Computed values

cyclo-CCHCH(O)CHCH adsorbed on Ir(100) by rev-vdW-DF2 (remark: this method missed its lab check) → formation energy taking H₂O(g), CH₄(g) and H₂(g) as reference states 4.90 eV